First-principles data

HSE06 hybrid DFT gives the F_i-C_Si complex in 4H-carborundum (Si(h) site, total magnetization 1 μ_B (q = 0) and 0 μ_B (q = -1), metastable structure at q = -1) (remark: one charge is never the lowest (negative U); the pair isn't bound at some charges; such barriers missed their lab check, and real ones can be far lower) a classical capture barrier from the configuration-coordinate curves (electron capture at charge 0) of 0.04 eV, a Marcus capture barrier (electron capture at charge 0) of 0.06 eV and a Marcus capture barrier (hole capture at charge -1) of 1.59 eV.

DD-r2SCAN gives the V_O-Al_Ga complex in monoclinic gallium sesquioxide (6 O around the Ga site (mean 2.00 Å) and 4 Ga around the O site (mean 2.01 Å), M = 0 μ_B for charge +2, 1 μ_B for charge +1, charge +1 in its metastable form) (remark: one charge is never the lowest (negative U); it has rearranged away from the named sites; the pair isn't bound at some charges; the host also self-traps holes; such barriers missed their lab check, and real ones can be far lower) a classical capture barrier from the configuration-coordinate curves (hole capture at charge +1) of 2.20 eV.

r2SCAN meta-GGA gives the V_Ga-Al_Zn complex in indium gallium zinc oxide (InGaZnO4) (space group P2/m, monoclinic) (ordered cation arrangement, net magnetization 1 μB (q = -1), 0 μB (q = -2)) (remark: one charge is never the lowest (negative U); the same atoms are lower as another defect; from an extrapolated curve; such barriers missed their lab check, and real ones can be far lower) a classical capture barrier from the configuration-coordinate curves (hole capture at charge -2) of 0.04 eV.

r2SCAN meta-GGA gives the Cl_i-As_Si complex in diamond cubic elemental silicon (overall spin moment 0 μB when the defect charge is +2, 1 μB when it is +1) (remark: one charge is never the lowest (negative U); the pair isn't bound at some charges; from an extrapolated curve; such barriers missed their lab check, and real ones can be far lower) a classical capture barrier from the configuration-coordinate curves (hole capture at charge +1) of 0.01 eV.

r2SCAN meta-GGA predicts that Bi on Al's site in alpha-Al2O3 (space group R-3c) (net spin 1 μB at charge -1 and 0 μB at charge -2) (remark: such barriers missed their lab check, and real ones can be far lower) has a classical capture barrier from the configuration-coordinate curves (electron capture at charge -1) of 0.14 eV and a Marcus capture barrier (electron capture at charge -1) of 0.13 eV.

HISS gives the V_Ge-As_Ge complex in diamond-cubic germanium (overall spin moment 0 μB when the defect charge is -1, 1 μB when it is -2) (remark: the spin is unsure; such barriers missed their lab check, and real ones can be far lower) a classical capture barrier from the configuration-coordinate curves (electron capture at charge -1) of 0.31 eV and a Marcus capture barrier (electron capture at charge -1) of 0.42 eV.

HISS gives the Ti_Zn defect in sphalerite (zinc monosulfide) (overall spin moment 0 μB when the defect charge is +2, 1 μB when it is +1) (remark: such barriers missed their lab check, and real ones can be far lower) a classical capture barrier from the configuration-coordinate curves (hole capture at charge +1) of 0.00 eV and a Marcus capture barrier (hole capture at charge +1) of 0.01 eV.

DD-r2SCAN predicts that Co on La's site in hexagonal La2O3 (space group P-3m1) (net spin 4 μB at charge 0 and 3 μB at charge -1) (remark: such barriers missed their lab check, and real ones can be far lower) has a classical capture barrier from the configuration-coordinate curves (electron capture at charge 0) of 1.05 eV and a Marcus capture barrier (electron capture at charge 0) of 0.88 eV.

DD-r2SCAN predicts that vanadium (V, which isn't a vacancy) on Mg's site in MgO (space group Fm-3m) (net spin 2 μB at charge +1 and 3 μB at charge 0) (remark: such barriers missed their lab check, and real ones can be far lower) has a classical capture barrier from the configuration-coordinate curves (electron capture at charge +1) of 1.34 eV, a Marcus capture barrier (electron capture at charge +1) of 1.33 eV, a classical capture barrier from the configuration-coordinate curves (hole capture at charge 0) of 2.10 eV and a Marcus capture barrier (hole capture at charge 0) of 1.87 eV.

r2SCAN meta-GGA predicts that the Tc_In defect in c-diindium trioxide (on In bonded to 6 O at 2.19 Å on average, magnetization 1 μB per cell at charge +3 and 2 μB per cell at charge +2) (remark: from an extrapolated curve; such barriers missed their lab check, and real ones can be far lower) has a classical capture barrier from the configuration-coordinate curves (electron capture at charge +3) of 0.07 eV.

HISS predicts that Ca on Ga's site next to Cd on Ga's site in wurtzite GaN (space group P63mc) (net spin 1 μB at charge +1 and 0 μB at charge 0) (remark: the spin is unsure; may be a broken-symmetry spin state; such barriers missed their lab check, and real ones can be far lower) has a classical capture barrier from the configuration-coordinate curves (hole capture at charge 0) of 0.03 eV and a Marcus capture barrier (hole capture at charge 0) of 0.04 eV.

r2SCAN meta-GGA predicts that the Co_Ti defect in tetragonal strontium titanium trioxide (space group I4/mcm, tetragonal) (overall spin moment 4 μB when the defect charge is -1, 3 μB when it is -2) (remark: the spin is unsure; a lower electronic state was found; a real capture probably passes through an excited state; depends on the cell's size; may include a distortion of the host itself; such barriers missed their lab check, and real ones can be far lower) has a classical capture barrier from the configuration-coordinate curves (electron capture at charge -1) of 0.01 eV, a Marcus capture barrier (electron capture at charge -1) of 0.01 eV and a Marcus capture barrier (hole capture at charge -2) of 0.12 eV.

HISS gives Ga on Al's site next to a vacancy of Al in wurtzite AlN (space group P63mc) (net spin 2 μB at charge -1 and 1 μB at charge -2) (remark: from an extrapolated curve; such barriers missed their lab check, and real ones can be far lower) a classical capture barrier from the configuration-coordinate curves (electron capture at charge -1) of 2.15 eV and a classical capture barrier from the configuration-coordinate curves (hole capture at charge -2) of 1.33 eV.

r2SCAN meta-GGA gives the N_O-N_O complex in monoclinic hafnium(IV) oxide (space group P21/c, monoclinic) (on O bonded to 4 Hf at 2.20 Å on average and O bonded to 4 Hf at 2.20 Å on average, magnetization 1 μB per cell at charge -1 and 0 μB per cell at charge -2, not the lowest-energy form at charge -2) (remark: one charge is never the lowest (negative U); the pair isn't bound at some charges; such barriers missed their lab check, and real ones can be far lower) a classical capture barrier from the configuration-coordinate curves (electron capture at charge -1) of 1.02 eV and a Marcus capture barrier (electron capture at charge -1) of 1.39 eV.

HSE06 hybrid DFT predicts that the P_Si-Mg_Si complex in low quartz (silicon(IV) oxide) (overall spin moment 1 μB when the defect charge is 0, 0 μB when it is -1) (remark: such barriers missed their lab check, and real ones can be far lower) has a classical capture barrier from the configuration-coordinate curves (hole capture at charge -1) of 1.00 eV and a Marcus capture barrier (hole capture at charge -1) of 0.26 eV.

HSE06 hybrid DFT predicts that the Ag_Zr defect in monoclinic zirconium(IV) oxide (space group P21/c, monoclinic) (μ_tot(q = +2) = 1 μB, μ_tot(q = +1) = 0 μB, q = +1 in a metastable atomic configuration) (remark: the same atoms are lower as another defect; the host also self-traps holes; such barriers missed their lab check, and real ones can be far lower) has a classical capture barrier from the configuration-coordinate curves (hole capture at charge +1) of 0.12 eV.

DD-r2SCAN predicts that the Ru_Ti defect in rutile (titanium(IV) oxide) (overall spin moment 1 μB when the defect charge is +3, 2 μB when it is +2) (remark: depends on the cell's size; from an extrapolated curve; such barriers missed their lab check, and real ones can be far lower) has a classical capture barrier from the configuration-coordinate curves (electron capture at charge +3) of 2.15 eV and a Marcus capture barrier (electron capture at charge +3) of 1.90 eV.

HSE06 hybrid DFT predicts that the V_O-In_Zn complex in wurtzite zinc monoxide (μ_tot(q = +3) = 0 μB, μ_tot(q = +2) = 1 μB, q = +2 in a metastable atomic configuration) (remark: one charge is never the lowest (negative U); the pair isn't bound at some charges; one vibration describes it poorly; such barriers missed their lab check, and real ones can be far lower) has a classical capture barrier from the configuration-coordinate curves (hole capture at charge +2) of 0.07 eV.

HISS predicts that the V_Zr-V_O complex in hafnium zirconate (HfZrO4) (space group Pc, monoclinic) (O position, neighbour shell 1 Hf + 2 Zr averaging 2.11 Å, spin moment 1 μB at q = +1, 0 μB at q = 0, metastable at q = +1) (remark: such barriers missed their lab check, and real ones can be far lower) has a classical capture barrier from the configuration-coordinate curves (electron capture at charge +1) of 2.08 eV and a Marcus capture barrier (electron capture at charge +1) of 2.09 eV.

HISS gives the Si_N-Al_Si complex in β-trisilicon tetranitride (space group P63/m, hexagonal) (on N bonded to 3 Si at 1.74 Å on average, magnetization 1 μB per cell at charge -1 and 0 μB per cell at charge -2) (remark: one charge is never the lowest (negative U); the pair isn't bound at some charges; such barriers missed their lab check, and real ones can be far lower) a classical capture barrier from the configuration-coordinate curves (electron capture at charge -1) of 0.82 eV, a Marcus capture barrier (electron capture at charge -1) of 0.49 eV and a Marcus capture barrier (hole capture at charge -2) of 2.07 eV.

HISS predicts that the Sn_As defect in zinc-blende gallium monoarsenide (overall spin moment 1 μB when the defect charge is 0, 0 μB when it is -1) (remark: such barriers missed their lab check, and real ones can be far lower) has a classical capture barrier from the configuration-coordinate curves (electron capture at charge 0) of 0.97 eV.

HISS predicts that W on C's site in C (space group Fd-3m) (net spin 1 μB at charge -1 and 0 μB at charge -2, in a metastable form at charge -1) (remark: from an extrapolated curve; such barriers missed their lab check, and real ones can be far lower) has a classical capture barrier from the configuration-coordinate curves (electron capture at charge -1) of 1.83 eV.

r2SCAN meta-GGA gives Hg on Sn's site in rutile SnO2 (space group P42/mnm) (net spin 2 μB at charge 0 and 1 μB at charge -1) (remark: from an extrapolated curve; such barriers missed their lab check, and real ones can be far lower) a classical capture barrier from the configuration-coordinate curves (electron capture at charge 0) of 0.01 eV.

HISS predicts that Sc on Al's site in rhombohedral LaAlO3 (space group R-3c) (net spin 1 μB at charge +1 and 0 μB at charge 0) (remark: from an extrapolated curve; such barriers missed their lab check, and real ones can be far lower) has a classical capture barrier from the configuration-coordinate curves (hole capture at charge 0) of 0.12 eV and a Marcus capture barrier (hole capture at charge 0) of 0.14 eV.

DD-r2SCAN predicts that Sn on Y's site in cubic Y2O3 (space group Ia-3) (on the Y site with 6 O neighbours at a mean 2.28 Å, net spin 1 μB at charge 0 and 0 μB at charge -1) (remark: one charge is never the lowest (negative U); the host also self-traps holes; such barriers missed their lab check, and real ones can be far lower) has a classical capture barrier from the configuration-coordinate curves (hole capture at charge -1) of 1.90 eV and a Marcus capture barrier (hole capture at charge -1) of 1.40 eV.